Simulation summary

When V_Ir[0] in Ir4Ca3Si4 in I-43m (in the iridium-rich limit) is calculated with r²SCAN, the formation enthalpy is 2.68 eV.
When V_O[0] in Ga2GeO4 in Ama2 (4a site (0, 0, 0.11), O-rich conditions) is calculated with r²SCAN, the formation enthalpy is 3.26 eV.
We ran r2SCAN+rVV10 on V_Ge[0] in GeAsTe3 in P-31m (in the germanium-rich limit) and found that its formation enthalpy is 0.75 eV.
When V_S[0] in InCdYS4 in Imma (Wyck. 8h, x/a = 0, y/b = 0.02, z/c = 0.25, S-rich chemical potentials) is calculated with r²SCAN, the formation enthalpy is 3.02 eV.
When V_O[0] in kappa-phase Mo4Zr9O3 (in the oxygen-rich limit) is calculated with r²SCAN, the formation enthalpy is 6.27 eV.
We ran r2SCAN+rVV10 on V_Mo[0] in 2H-MoS2 (in the molybdenum-rich limit) and found that its formation enthalpy is 7.37 eV.
When a neutral Y vacancy in Y6Zn23P in Fm-3m (Y-rich) is calculated with r²SCAN, the formation enthalpy is 3.34 eV.
We ran r2SCAN+U on V_O[0] in Mo3Mg4O12 in Pnma (8d (0.02, 0.62, 0.28), O-rich chemical potentials) and found that its formation enthalpy is 4.45 eV.
When V_O[0] in WCrLa3O6S3 in P6_3/m (in the oxygen-rich limit) is calculated with r²SCAN, the formation enthalpy is 5.32 eV.
When a neutral Si vacancy in SiAs4Se8 in F-43m (Si-rich) is calculated with r2SCAN+rVV10, the formation enthalpy is 2.15 eV.
When V_Ru[0] in Ru2Y5O12 in C2/m (in the ruthenium-rich limit) is calculated with r²SCAN, the formation enthalpy is 6.01 eV.
When a neutral O vacancy in SrMn7O12 in Im-3 (O-rich) is calculated with r2SCAN+U, the formation enthalpy is 3.23 eV.
When V_O[0] in double perovskite RhZnLa2O6 (4e (0.26, 0.72, 0.46), O-rich environment) is calculated with r²SCAN, the formation enthalpy is 2.93 eV.
When V_O[0] in witherite (BaCO3) (8d (0.08, 0.04, 0.82), O-rich chemical potentials) is calculated with r²SCAN, the formation enthalpy is 4.87 eV.
We ran r²SCAN on V_Y[0] in Ga4NiY in Cmcm (in the yttrium-rich limit) and found that its formation enthalpy is 3.05 eV.
We ran r²SCAN on a neutral Ni vacancy in CoNiSi4 in P4/mmm (Ni-rich) and found that its formation enthalpy is 2.64 eV.
When V_Ge[0] in Li4GeO4 in Cmcm (in the germanium-rich limit) is calculated with r²SCAN, the formation enthalpy is 9.98 eV.
When Va_V[0] in VCuRb2S4 in Fddd (in the vanadium-rich limit) is calculated with r2SCAN+rVV10, the formation enthalpy is 5.85 eV.
When V_Os[0] in Os3Th7 in P6_3mc (in the osmium-rich limit) is calculated with r²SCAN, the formation enthalpy is 1.94 eV.
When V_Ir[0] in Ir2SmGe2 in P4/nmm (Wyckoff position 2c at (0.25, 0.25, 0.63), Ir-rich limit) is calculated with r²SCAN, the formation enthalpy is 1.47 eV.
When a neutral Sc vacancy in Sc3Mn2Ga9 in Immm (site 4i at 0 0 0.3, Sc-rich) is calculated with r²SCAN, the formation enthalpy is 2.32 eV.
We ran r²SCAN on V_Sr[0] in PtMg2Sr in Cmcm (in the strontium-rich limit) and found that its formation enthalpy is 2.31 eV.
We ran r²SCAN on V_Zn[0] in BeZn4S5 in I-4m2 (4e (0, 0, 0.2), Zn-rich environment) and found that its formation enthalpy is 4.48 eV.
When V_Ti[0] in ordered Hf0.5Ti0.5O2 in I4_1/a (in the titanium-rich limit) is calculated with r²SCAN, the formation enthalpy is 13.74 eV.